DFT results

crystal	theory	remark	reaction enthalpy at 298 K [eV]
reaction MoCp(CO)2(NO)(g) + 2 O3(g) → Mo(s) + 3 CO2(g) + HCN(g) + 3 CO(g) + 2 H2(g)	ωB97M(2) with measured sublimation enthalpies	the same calculation in ωB97M-V missed its lab check	-15.17
reaction Ru(MeCp)2(g) + 6 N2H4(g) → Ru(s) + 12 HCN(g) + 13 H2(g)	ωB97M(2) with measured sublimation enthalpies	the same calculation in ωB97M-V missed its lab check	9.77